Computed values

BaTe6 (space group P21/m) by r²SCAN+rVV10 → N(E_F) 0.27 per eV per atom
MoIn2CsF8 (space group P-1) by r²SCAN+U → average QTAIM charge of Cs 0.95 e, average QTAIM charge of In 1.52 e, average QTAIM charge of Mo 2.17 e, average QTAIM charge of F -0.77 e
LaCu3O4 (space group Pm-3n) by r²SCAN+U → μ_0M_s 0.24 T, DOS spin polarization at E_F -100 %
ZnPt6Ir (space group C2/m), 193Ir Mössbauer parameters by r2SCAN meta-GGA → iridium isomer shift referenced to metallic iridium -0.75 mm/s
OsNpPN (space group P4/nmm), 237Np Mössbauer parameters by r2SCAN meta-GGA → Np isomer shift relative to NpAl2 -6 mm/s
BaPtAl4Ge2 (space group R-3m) by r2SCAN meta-GGA → absorption cross section per particle volume (C_abs/V) for a small sphere immersed in water, 400 to 700 nm 15 μm²/μm³, absorption cross section per particle volume (C_abs/V) for a small sphere immersed in water, 700 to 1350 nm 7.3 μm²/μm³
Pt5GeP (space group P4/mmm) by r2SCAN meta-GGA → E_form -0.30 eV atom⁻¹
SnGd2H2 (space group I4/mmm) by r2SCAN meta-GGA → absorptive part of the interband relative permittivity at 3 eV 15, absorptive part of the interband relative permittivity at 5 eV 6.8
V7P4 (space group C2/m) by r2SCAN meta-GGA → volume 12.6 Å³ per atom
Ga2I3 (space group P21/c) by r²SCAN+rVV10 → B/G ratio 1.81, longitudinal wave velocity 2.15 km s⁻¹, S-wave velocity V_S 1.21 km s⁻¹, mean acoustic wave velocity 1.35 km s⁻¹, Θ_D 121 K, amorphous limit of the lattice thermal conductivity 0.23 W m-1 K-1
NpCa4N4 (space group C2/m) by r2SCAN meta-GGA → nearest-neighbour bond length d(Np–N) 2.17 Å, nearest-neighbour bond length d(Ca–N) 2.41 Å
C30H30N4O8 (space group P-1) by r²SCAN+rVV10 → average QTAIM charge of C 0.36 e, average QTAIM charge of H 0.15 e, average QTAIM charge of O -1.23 e, average QTAIM charge of N -1.31 e
C3H6BiI2NS2 (space group C2/c) by r²SCAN+rVV10 → average QTAIM atomic volume of N 10.8 Å3, average QTAIM atomic volume of H 6.5 Å3, average QTAIM atomic volume of Bi 24.2 Å3, average QTAIM atomic volume of C 8.9 Å3, average QTAIM atomic volume of S 30.2 Å3, average QTAIM atomic volume of I 48.3 Å3
MnRaSbF (space group P4/nmm) by r²SCAN+rVV10 → computed bandgap energy 1.17 eV
AgMgY (space group P-62m) by r2SCAN meta-GGA → absorptive part of the interband relative permittivity at 3 eV 6.5, absorptive part of the interband relative permittivity at 5 eV 5.3
Al4GaPd3Y2 (space group P-4m2) by r2SCAN meta-GGA → width of the hyperbolic region 0.00 eV, interband ε_2 averaged over 800–2500 nm 37